Formula & Space group & System & Method & Remark & Result \\
\hline
vanadium interstitial in amorphous TiN & - & seeded in the largest open-volume sites and relaxed, site-averaged & RPBE on r2SCAN geometries & not checked against measurements; a learned potential made the glass; an estimate, as the glass settled further at some sites & E_sol vs. bulk V -0.05 eV \\
MoBr4 on Si-terminated tetragonal MoSi2(112) with 8.1 preadsorbed Cl atoms per nm² & - & slab cell with a surface area of 1.24 nm² & optB88-vdW//rev-vdW-DF2 & the layer has a lower arrangement that the search missed; may include a further rebuilding of the surface; a rough estimate, and no saddle & energy cost of forcing the molecule through the layer, with respect to the gas 0.40 eV \\
4H-CSi & - & F_C-V_C associate, hexagonal and quasi-cubic C sites, net spin 1 μB at charge +2 and 0 μB at charge +1, metastable configuration at charge +2 & HSE06 hybrid DFT & it has rearranged away from the named sites & generalized coordinate change ΔQ, charge states +2/+1 2.03 amu^½ Å; peak atomic displacement for the +2/+1 charge-state pair 0.23 Å \\
α-Al2O3 & R-3c & interstitial Fe, charge +1, 3 unpaired electrons & PBEsol (partly with r2SCAN force constants) + T-matrix & not checked against measurements; the defect's scattering is probably a little low; a charged defect's resonance can depend on the cell's size; leaves out scattering by the defect's spin or reorientation; sensitive to a small gap between the defect's levels & lowest resonance frequency in phonon scattering from the phase shifts, including broad resonances 4.1 THz \\
TMS-capped α-cristobalite SiO2(101) with 2.4 nm⁻² OSi(CH3)3 and 2.4 nm⁻² OH & - & one impact of a neutral 50 eV Ar atom, incident along the normal, on a line that passes 1.79 Å from H 0.4 Å above the top and 1.19 Å from H 0.1 Å below the top, slab at 0 K, depths below the host's highest atom, negative above it & r2SCAN molecular dynamics & one trajectory, not a mean & distance from the projectile to the nearest atom at 26.5 fs 2.14 Å; distance from the projectile to the nearest atom at 30.9 fs 2.33 Å; distance from the projectile to the nearest atom at 43.6 fs 1.52 Å; distance from the projectile to the nearest atom at 50.5 fs 1.83 Å; distance from the projectile to the nearest atom at 138.5 fs 2.62 Å; distance from the projectile to the nearest atom at 260.4 fs 2.94 Å \\
pristine Co(0001) & - & Cl atom (bonded to 3 Co of the surface) of the adsorbed product of the step TiCl4 → TiCl3* + Cl*, coverage 1.19 × 10¹⁴ cm⁻² & r2SCAN+rVV10 & the product may have lower forms & shortest Cl–Co bond length to the surface 2.32 Å; d_max(Cl–Co) to the surface 2.36 Å; height h above the top non-H atom of the adsorbate-free slab 1.9 Å \\
wurtzite GaN & P6_3mc, #186 & N_Ga center, charge -2, spin 1, about C1 symmetry, nucleus: N with 1 N at 1.27 Å and 2 Ga at 1.91 to 1.92 Å, 1.27 Å from the atom with the most spin & r2SCAN on HSE06 geometries & the state is in doubt; the ground state is unsure & e²Qq/h (¹⁴N) -1.56 MHz; N↑ − N↓ in the atom's Voronoi cell 0.553 electrons \\
bare Ge(100) p(2×2) surface with tilted dimers & - & Cl atom (bonded to Ge of the surface) of the adsorbed product of the step SiCl3* → SiCl2* + Cl* (earlier: Si2Cl6 dissociates at its bond to SiCl3; SiCl3 = trichlorosilyl), coverage 0.78 × 10¹⁴ cm⁻² & r2SCAN+rVV10 & the product may have lower forms & adsorbate–surface Cl–Ge bond length 2.19 Å; height h above the top non-H atom of the adsorbate-free slab 1.6 Å \\
perovskite-type BaZrO3 in which indium replaces 1 of the zirconium atoms and fluorine replaces 1 of the oxygen atoms in 8 formula units & - & lowest-energy configuration found, zero stress, space group Pm, pseudocubic axes with a ≤ b ≤ c & PBEsol on r2SCAN+rVV10 geometries & not checked against measurements; its symmetry isn't settled & ⟨Z*aa⟩ of F -1.34 e; site-averaged b-axis Born effective charge of fluorine -1.36 e; average dynamical effective charge of fluorine in the c direction -2.40 e \\
F-terminated m-ZrO2(-111) (18.0 F nm⁻²) & - & reaction Zr* + 4 F* + CH4(g) → Zr vacancy + ZrF3(CH3)(g) + HF(g) at a top Zr atom (originally bonded to 6 F; already out on the surface, 6.4 Å from its lattice site), surface: rebuilt, cell area: 1.33 nm² & rev-vdW-DF2//r2SCAN+rVV10 & r2SCAN+rVV10 missed its lab check on which materials etch; the surface has many rebuilt forms, and lower ones may exist; the surface is metastable, as it has a lower form & ΔE_rxn per atom removed (overall reaction) 4.34 eV \\
W at the Σ9 (221)[1-10] symmetric tilt grain boundary in fcc Rh & - & substitutional at Rh site, 1.15 solute atoms/nm² & r2SCAN meta-GGA & - & nearest-neighbour W–Rh spacing (minimum) 2.62 Å; Bader partial charge on the W solute 1.21 e; GB expansion along the plane normal, referenced to the clean GB 0.01 Å \\
an As dangling bond (backed by three Ga) near the interface of HfO2 on GaAs(110) & - & 1.3 Å into the GaAs from interface 1, the upper (110) face of GaAs against HfO2, total charge 0, reaction: As• + HF → As-F + H & RPBE & one path at one site in one model; the released atom ends up bonded, not free; an end point may not be fully relaxed; may include a change elsewhere in the stack; more than one step, with one saddle converged; not checked against measurements & energy of the transition state relative to the neutral passivated site alone and a free H atom -0.18 eV \\
the reaction Cu(dmap)2* → Cu(CH3N(CH3)CH2CH(CH2)O)(dmap)* + H* on Al-terminated θ-CuAl2(001) precovered with 2.7 C2H5 per nm² & - & 1.83 nm² cell, dmap: 1-dimethylamino-2-propoxide & harmonic transition-state theory on r2SCAN+rVV10//rev-vdW-DF2 & the same calculation in rev-vdW-DF2 missed its lab check on clean surfaces' barriers; the surface itself rearranges; may be too fast, as any rise to the separated fragments isn't counted & log10 γ (reaction probability per gas-phase collision with the surface, no blocking by the layer, 300 °C) 0.0 \\
clean rutile TiO2(110) slab & - & ordered monolayer of the sulfonic acid C8H18O3S (R-SO3H → RSO3* + H*, R = octyl, H* on a surface anion) & rev-vdW-DF2 & not checked against measurements; sensitive to the slab's thickness; a small difference, which magnifies errors & differential reaction energy per molecule from 2.61 to 3.49 molecules/nm² (negative = favorable) -1.7 eV \\
amorphous In-Ga oxide (In:Ga = 1:1) & - & In atom (with a share of the trapped electrons; neighbours O at 2.12, 2.20, 2.25, 2.40 and 2.59 Å; nearest metal In at 2.70 Å; 2.92 Å from the defect) at interstitial H (charge -1; as a hydroxyl; nearest metals Ga at 2.3 Å, Ga at 2.6 Å, In at 2.6 Å, In at 2.9 Å and Ga at 3.1 Å) & r2SCAN meta-GGA & not checked against measurements; a learned potential made the glass; metals trap two of the electrons, and in HSE06 such forms are almost never as stable as charge +1; includes a lasting rearrangement of the glass; without the cell's charged background, about 0.2 eV higher per unit of positive charge; with the core hole its sign may differ & initial-state contribution to the In 1s binding energy shift from the average over In atoms in the defect-free film 0.50 eV; In 1s binding energy shift without final-state effects, relative to the same atom in the absence of the defect 0.75 eV \\
luzonite Ga0.75Al0.25As & - & P_Al center, ordered alloy & r2SCAN with HSE06 band edges & a charge may not be stable & lower limit of the stable charge states -1 e \\